Within r²SCAN, Li$_2$Ir (P6$_3$/mmc) is found to have a net moment of 0.00 μB/atom.

Within r²SCAN, the (101) surface of SnGe25Si14 (P-4) is found to have a surface energy of 1.26 J/m2.

Within r²SCAN, KZr$_4$N$_5$ (R-3m) is found to have a net moment of 0.00 μB/atom.

KB$_2$C$_4$N (P1) was studied in r²SCAN+rVV10, where its energy of formation equals -0.44 eV/atom.

Mn2Cu2In3 (Pnma) was studied in r²SCAN, where its shear modulus equals 35 GPa and its Young's modulus equals 90 GPa.

Within r²SCAN, YCuSi (P63/mmc) is found to have an energy of formation of -0.74 eV/atom.

Within r²SCAN, Ta$_2$CoRu (Fm-3m) is found to have a computed band gap of 0.00 eV.

Y$_6$RhSe$_5$(10-1) (C2/m) was studied in RPBE, where its adsorption energy of N by RPBE equals -0.95 eV.

Lu2Sc2C3 (I213) was studied in r²SCAN+rVV10, where its density equals 7.80 g/cm³, its energy above competing phases equals 17 meV/atom and its cohesive energy equals 6.41 eV/atom.

A (331) slab of dinickel boride (Ni$_2$B) (Fm-3m) (spin-paired calculation) was studied in r²SCAN, where its surface energy equals 2.28 J/m2.

1T-SiTe2 (P-3m1) was studied in r²SCAN+D4, where its exfoliation energy equals 15.8 meV/Å².

Within r²SCAN+rVV10, Sc$_4$Zr$_9$S$_{24}$ (Cm) is found to have a bulk modulus of 40 GPa.

Within r²SCAN, GaHfTe (P4/nmm) is found to have an energy of formation of -0.63 eV/atom.

Within the study of adsorption in HSE06+D4 (starting from r²SCAN+rVV10's structures), BeSnP$_2$(010) (Pna2$_1$) (slab: large) is found to have an adsorption energy of CO by HSE06+D4 of -0.69 eV.

Within r²SCAN+rVV10, GdSnMoI7O24 (P1) is found to have a volume of 15.4 Å³/atom.

BiRhTe (P3m1) was studied in r²SCAN+D4, where its energy of formation equals -0.24 eV/atom.